| Formula | Case | Method | Remark | Result |
|---|---|---|---|---|
| non-crystalline In–Ga–Zn oxide with [In]:[Ga]:[Zn] = 3:2:1 | O atom (bonded to 3 In, 1 Ga and 1 Zn at 2.07 to 2.43 Å), defect-free, quenched sample 5 | LAK on r2SCAN geometries | such values missed their lab check; a learned potential made the glass | ¹⁷O quadrupole coupling constant (C_Q) 1.33 MHz |
| In2O3 in the amorphous phase | O atom (bonded to 3 In; 2.81 Å from the defect) at an O vacancy holding two H (charge 0; as two H on metals; the missing O was bonded to 3 In; nearest metals In at 2.2 Å, In at 2.3 Å, In at 2.4 Å, In at 3.2 Å and In at 3.2 Å) | r2SCAN meta-GGA | such values missed their lab check; a learned potential made the glass | ¹⁷O quadrupole coupling constant (C_Q) 6.29 MHz; electric field gradient asymmetry parameter 0.33 |
| amorphous In-Zn oxide (In:Zn = 1:2) | O atom (bonded to 1 In and 3 Zn; 2.96 Å from the defect) at an O vacancy holding one H (charge +1; as H on metal; the missing O was bonded to 2 In and 1 Zn; nearest metals Zn at 1.8 Å, In at 2.0 Å, In at 2.3 Å, In at 3.2 Å and Zn at 3.5 Å) | LAK on r2SCAN geometries | such values missed their lab check; a learned potential made the glass | ¹⁷O quadrupole coupling constant (C_Q) 2.72 MHz |
| non-crystalline In–Ga–Zn oxide with [In]:[Ga]:[Zn] = 10:1:1 | O atom (bonded to 3 In; 2.53 Å from the defect) at interstitial H (charge -1; as H on metal; nearest metals In at 1.7 Å, In at 2.0 Å, In at 3.1 Å, In at 3.5 Å and Ga at 3.7 Å) | LAK on r2SCAN geometries | such values missed their lab check; a learned potential made the glass; usually not the lowest form at this charge | ¹⁷O quadrupole coupling constant (C_Q) 3.34 MHz |